Computed values

The B_Si–Ge_Si pair in diamond cubic elemental silicon (charge -1, C3v symmetry, local vibrational mode: the 2nd highest of 2) was studied in RPBE at r2SCAN's lattice, where its harmonic vibrational frequency (64-site supercell, single k-point) equals 543 cm⁻¹.